Computed values

Calculations on PtSe4 in P21/c with r2SCAN+rVV10 yield a mean Bader basin volume (Pt) of 17.9 Å³ and a mean Bader basin volume (Se) of 24.0 Å³.